DFT results

Q: What does B3LYP-D4/C-PCM with 12 explicit outer waters give for [Sr(C2O4)(H2O)6] (solvent: water) (square antiprismatic, singlet, ligand bound by 2 carboxyl O; ligand, in any protonation state: oxalate)?
A: The average distance from strontium to the coordinated carboxyl oxygen is 2.586 angstrom, the ⟨r(Sr–OH2)⟩ is 2.684 angstrom, the count of donated hydrogen bonds to outer-sphere water is 12 and the number of H-bonds accepted by the solute from the outer waters is 9.